Computed values

vdW-DF-cx gives Al$_2$NP (R3m) an atomic volume of 15 Å3/atom. PET-OMAD-S (machine-learned potential) gives K$_2$S$_3$ (Cmc2$_1$) ((001) plane strained biaxially by +3%, remaining dimensions unchanged) a strain energy E$_s$ of 5.814 meV atom⁻¹ and an average in-plane stress (tensile positive) of 1.121 GPa. PBE+D3 predicts that BInNP (P-6m2) has a calculated energy band gap of 0.0 eV. SevenNet-l3i5+D3(BJ) (machine-learned potential) gives GeC (P3m1) an atomic volume of 12 Å3/atom. GW (G0W0 from PBEsol) predicts that AlGa$_3$P$_4$ (Pmm2) (-3% uniaxial strain parallel to [001]) has a calculated energy band gap of 1.8 eV. DFT (PBEsol) predicts that Co2OS (P-6m2) (at 10 GPa) has an atomic volume of 10 Å3/atom. DFT (PBEsol) gives rocksalt SY (Fm-3m) (under 4.5 GPa pressure) a unit-cell edge length a of 5.386 Å, a mass density of 5.143 g/cc, an average nearest-neighbor distance ⟨d$_{NN}$⟩ of 2.693 Å, a smallest first-neighbour distance of sulfur of 2.693 Å, a maximum first-shell bond length around sulfur of 2.693 Å and a volumetric change of -3.914 %. As measured, SY (NaCl type, Fm-3m) at ambient pressure has a = 5.466 Å. As measured, SY (cubic, Fm-3m) at ambient pressure has a density of 4.92 g/cm³. DFT (PBE) gives AlNbO4 (Cmmm) (+2.4% biaxial strain in the (010) plane) a maximum first-shell bond length around oxygen of 2.011 Å and an out-of-plane strain ε$_⊥$ for the (010) orientation of -1.549 %.